## Bi2In4Mg (space group Cmmm, No. 65)
r2SCAN+rVV10 results
minimum Mg–Bi interatomic distance: 3.09 Å
minimum In–In interatomic distance: 3.10 Å

## SrTlAsS4 (space group P2_1/m, No. 11)
r2SCAN+rVV10 results
minimum As–S interatomic distance: 2.15 Å
minimum Sr–S interatomic distance: 2.99 Å
minimum Tl–S interatomic distance: 3.20 Å

## Ca6O5F (space group C2/m, No. 12)
r2SCAN meta-GGA results
minimum Ca–O interatomic distance: 2.32 Å
minimum Ca–F interatomic distance: 2.48 Å

## Pa2CeRb2Te6 (space group C2/m, No. 12)
r2SCAN+rVV10 results
minimum Pa–Te interatomic distance: 3.12 Å
minimum Ce–Te interatomic distance: 3.20 Å
minimum Rb–Te interatomic distance: 3.63 Å

## Sc4Ra3O9 (space group R-3m, No. 166)
r2SCAN meta-GGA results
minimum Sc–O interatomic distance: 2.09 Å
minimum Ra–O interatomic distance: 2.74 Å

## Ga2SrBr6 (space group R3, No. 146)
r2SCAN+rVV10 results
minimum Ga–Ga interatomic distance: 2.38 Å
minimum Ga–Br interatomic distance: 2.39 Å
minimum Sr–Br interatomic distance: 3.09 Å

## Ti6Ni5Cu (space group P-1)
r2SCAN meta-GGA results
minimum Ti–Ni interatomic distance: 2.40 Å
minimum Ti–Cu interatomic distance: 2.58 Å
minimum Ti–Ti interatomic distance: 2.65 Å

## BaSeF6 (space group R-3m, No. 166)
r2SCAN meta-GGA results
minimum Se–F interatomic distance: 1.94 Å
minimum Ba–F interatomic distance: 2.80 Å

## HgAg2SCl2 (space group Cmc2_1, No. 36)
r2SCAN+rVV10 results
minimum Hg–S interatomic distance: 2.37 Å
minimum Ag–S interatomic distance: 2.53 Å
minimum Ag–Cl interatomic distance: 2.56 Å

## C7H9CuNO7P2 (space group P-1)
r2SCAN+rVV10 results
minimum Cu–O interatomic distance: 1.93 Å

## Rh5Nb4Ta (space group P4/mmm, No. 123)
r2SCAN meta-GGA results
minimum Ta–Rh interatomic distance: 2.76 Å
minimum Nb–Rh interatomic distance: 2.79 Å

## Cu3LiO2 (space group Ibam, No. 72)
r2SCAN meta-GGA results
minimum Cu–O interatomic distance: 1.87 Å
minimum Li–O interatomic distance: 1.98 Å

## MnIr5 (space group Cmmm)
r2SCAN meta-GGA results
minimum Ir–Ir interatomic distance: 2.71 Å
minimum Mn–Ir interatomic distance: 2.71 Å

## InNi3La2Si4 (space group P-4m2, No. 115)
r2SCAN meta-GGA results
minimum Ni–Si interatomic distance: 2.35 Å
minimum In–Si interatomic distance: 2.60 Å
minimum La–Si interatomic distance: 3.14 Å

## GeS (space group Fddd, No. 70)
r2SCAN meta-GGA results
minimum Ge–S interatomic distance: 2.44 Å

## PtNb2Si2 (space group C2/m, No. 12)
r2SCAN meta-GGA results
minimum Si–Si interatomic distance: 2.35 Å
minimum Pt–Si interatomic distance: 2.36 Å
minimum Nb–Si interatomic distance: 2.62 Å